Simulation summary

Calculations on the elementary step CH3CH2CH2* → CH3CH2CH* + H* on β-Mo2N(001) (Mo/N termination) with rev-vdW-DF2 yield a C-H distance in the transition state (breaking bond) of 1.68 Å, a magnitude of the transition state's imaginary frequency (rigid slab) of 768 cm-1, a net Bader charge on the adsorbate in the transition state of -0.67 e and a zero-point correction to the forward barrier of -0.16 eV. With rev-vdW-DF2, we obtain for CH2C(O)CHC(CH2)O* → CH2C(O)CHC(CH)O* + H* on Rh(111) a C-H distance in the transition state (breaking bond) of 1.58 Å, a magnitude of the transition state's imaginary frequency (rigid slab) of 766 cm-1, a net Bader charge on the adsorbate in the transition state of -0.66 e and a zero-point correction to the forward barrier of -0.17 eV. With rev-vdW-DF2, we obtain for the reaction CH2OH* → CHOH* + H* on Ni(111) a C-H distance in the transition state (breaking bond) of 1.55 Å, a magnitude of the transition state's imaginary frequency (rigid slab) of 806 cm-1, a net Bader charge on the adsorbate in the transition state of -0.18 e and a zero-point correction to the forward barrier of -0.12 eV. With rev-vdW-DF2, we obtain for the reaction CH3C* → CH2C* + H* on Ru(10-15) a C-H distance in the transition state (breaking bond) of 1.58 Å, a magnitude of the transition state's imaginary frequency (rigid slab) of 902 cm-1, a net Bader charge on the adsorbate in the transition state of -0.54 e and a zero-point correction to the forward barrier of -0.10 eV. Calculations on the surface reaction C2H5_ads → CH3CH_ads + H_ads on NiAl(110), Al/Ni termination with rev-vdW-DF2 yield a C-H distance in the transition state (breaking bond) of 1.88 Å, a magnitude of the transition state's imaginary frequency (rigid slab) of 601 cm-1, a net Bader charge on the adsorbate in the transition state of -0.93 e and a zero-point correction to the forward barrier of -0.16 eV. Calculations on MoO2(C2H5)F* → MoO2(C2H4)F* + H* on Mo(110) with rev-vdW-DF2 yield a C-H distance in the transition state (breaking bond) of 1.53 Å, a magnitude of the transition state's imaginary frequency (rigid slab) of 897 cm-1, a net Bader charge on the adsorbate in the transition state of -2.39 e and a zero-point correction to the forward barrier of -0.16 eV. With rev-vdW-DF2, we obtain for CH3CH2CHCH2* → CH3CHCHCH2* + H* on Ir(211) a C-H distance in the transition state (breaking bond) of 1.34 Å, a magnitude of the transition state's imaginary frequency (rigid slab) of 132 cm-1, a net Bader charge on the adsorbate in the transition state of 0.03 e and a zero-point correction to the forward barrier of -0.06 eV. Calculations on CH3C(CH)CH* → CH3C(C)CH* + H* on the Si-terminated Mo3Si(110) surface with rev-vdW-DF2 yield a C-H distance in the transition state (breaking bond) of 1.75 Å, a magnitude of the transition state's imaginary frequency (rigid slab) of 575 cm-1, a net Bader charge on the adsorbate in the transition state of -2.06 e and a zero-point correction to the forward barrier of -0.14 eV. With rev-vdW-DF2, we obtain for CH2N* -> HCN* + H* on RhSi(011) with the MnP structure, Si-terminated, in the b < a < c setting a C-H distance in the transition state (breaking bond) of 1.46 Å, a magnitude of the transition state's imaginary frequency (rigid slab) of 692 cm-1, a net Bader charge on the adsorbate in the transition state of -0.77 e and a zero-point correction to the forward barrier of -0.16 eV. With rev-vdW-DF2, we obtain for cyclo[CCCH2CHCHCHCHCH]* + * → cyclo[CCCH2CCHCHCHCH]* + H* on IrAl(110) (Al/Ir-terminated) a C-H distance in the transition state (breaking bond) of 1.70 Å, a magnitude of the transition state's imaginary frequency (rigid slab) of 849 cm-1, a net Bader charge on the adsorbate in the transition state of -1.31 e and a zero-point correction to the forward barrier of -0.17 eV. With rev-vdW-DF2, we obtain for the surface reaction CH3N(CH3)CH2CH2NCH3_ads → CH3N(CH3)CH2CH2NCH2_ads + H_ads on NiSi(111), Ni/Si termination a C-H distance in the transition state (breaking bond) of 1.74 Å, a magnitude of the transition state's imaginary frequency (rigid slab) of 591 cm-1, a net Bader charge on the adsorbate in the transition state of -0.87 e and a zero-point correction to the forward barrier of -0.15 eV. With rev-vdW-DF2, we obtain for the reaction CH2CHCH* → CH2CHC* + H* on Si-terminated PtSi(011) (axes b < a < c) a C-H distance in the transition state (breaking bond) of 1.79 Å, a magnitude of the transition state's imaginary frequency (rigid slab) of 689 cm-1, a net Bader charge on the adsorbate in the transition state of -1.24 e and a zero-point correction to the forward barrier of -0.15 eV. Calculations on cyclo[CH2CH2CH2CHCH](ads) → cyclo[CH2CH2CHCHCH](ads) + H(ads) over Si-terminated NiSi2 (111) with rev-vdW-DF2 yield a C-H distance in the transition state (breaking bond) of 1.37 Å, a magnitude of the transition state's imaginary frequency (rigid slab) of 779 cm-1, a net Bader charge on the adsorbate in the transition state of -0.51 e and a zero-point correction to the forward barrier of -0.19 eV. With rev-vdW-DF2, we obtain for the reaction Ir(Me-amd)(CO)2* → Ir(CH3NC(CH2)NCH3)(CO)2* + H* on Si-terminated IrSi(011) (axes b < a < c) (Me-amd: N,N'-dimethylacetamidinate) a C-H distance in the transition state (breaking bond) of 1.70 Å, a magnitude of the transition state's imaginary frequency (rigid slab) of 759 cm-1, a net Bader charge on the adsorbate in the transition state of -1.60 e and a zero-point correction to the forward barrier of -0.16 eV. Calculations on the surface reaction CH3C(CH2)CH3_ads → CH3C(CH)CH3_ads + H_ads on CoAl(110), Al/Co termination with rev-vdW-DF2 yield a C-H distance in the transition state (breaking bond) of 1.71 Å, a magnitude of the transition state's imaginary frequency (rigid slab) of 695 cm-1, a net Bader charge on the adsorbate in the transition state of -0.76 e and a zero-point correction to the forward barrier of -0.13 eV. Calculations on the reaction CH2NH2* → CHNH2* + H* on Co(0001) with rev-vdW-DF2 yield a C-H distance in the transition state (breaking bond) of 1.66 Å, a magnitude of the transition state's imaginary frequency (rigid slab) of 827 cm-1, a net Bader charge on the adsorbate in the transition state of -0.34 e and a zero-point correction to the forward barrier of -0.12 eV. Calculations on the reaction cyclo[CH2CH2CH2CH2CH2CH2]* → cyclo[CH2CH2CH2CH2CH2CH]* + H* on Si-terminated C54-TiSi2(111) with rev-vdW-DF2 yield a C-H distance in the transition state (breaking bond) of 1.82 Å, a magnitude of the transition state's imaginary frequency (rigid slab) of 234 cm-1, a net Bader charge on the adsorbate in the transition state of -0.59 e and a zero-point correction to the forward barrier of -0.15 eV. Calculations on the reaction CH3NH2* → CH2NH2* + H* on Cu(111) with rev-vdW-DF2 yield a C-H distance in the transition state (breaking bond) of 2.12 Å, a magnitude of the transition state's imaginary frequency (rigid slab) of 91 cm-1, a net Bader charge on the adsorbate in the transition state of 0.13 e and a zero-point correction to the forward barrier of -0.21 eV. Calculations on cyclo[C(CH3)CH2CH2CH2CH2]* + * → cyclo[C(CH3)CH2CH2CH2CH]* + H* over Pt(111) with rev-vdW-DF2 yield a C-H distance in the transition state (breaking bond) of 1.48 Å, a magnitude of the transition state's imaginary frequency (rigid slab) of 710 cm-1, a net Bader charge on the adsorbate in the transition state of 0.26 e and a zero-point correction to the forward barrier of -0.11 eV. Calculations on CCHC* dissociation to CCC* + H* over Si-terminated TiSi(210) (lattice constants b < c < a) with rev-vdW-DF2 yield a C-H distance in the transition state (breaking bond) of 1.52 Å, a magnitude of the transition state's imaginary frequency (rigid slab) of 1226 cm-1, a net Bader charge on the adsorbate in the transition state of -2.44 e and a zero-point correction to the forward barrier of -0.16 eV. With rev-vdW-DF2, we obtain for the reaction (Cp)* → cyclo[CCHCHCHCH]* + H* on Si-terminated ZrSi2(021) (axes c < a < b) a C-H distance in the transition state (breaking bond) of 1.67 Å, a magnitude of the transition state's imaginary frequency (rigid slab) of 1033 cm-1, a net Bader charge on the adsorbate in the transition state of -1.10 e and a zero-point correction to the forward barrier of -0.18 eV. Calculations on the reaction Co(tmeda)* → Co(CH3N(CH3)CH2CHN(CH3)CH3)* + H* on Si-terminated CoSi2(111) (tmeda: tetramethylethylenediamine) with rev-vdW-DF2 (remark: the barrier may be too low, as DFT didn't follow the whole path) yield a C-H distance in the transition state (breaking bond) of 1.43 Å, a magnitude of the transition state's imaginary frequency (rigid slab) of 765 cm-1, a net Bader charge on the adsorbate in the transition state of 0.21 e and a zero-point correction to the forward barrier of -0.16 eV.